First-principles data

r2SCAN+rVV10 predicts that Ti2N2BrCl [Pmm2] has a number of electrons in occupied 3d states per Ti atom of 2.2, an occupied Ti 3d band center relative to the valence band maximum of -3.50 eV, a number of electrons in occupied 2p states per N atom of 4.1, an occupied N 2p band center relative to the valence band maximum of -3.27 eV, a number of electrons in occupied 4p states per Br atom of 5.3 and an occupied Br 4p band center relative to the valence band maximum of -2.39 eV.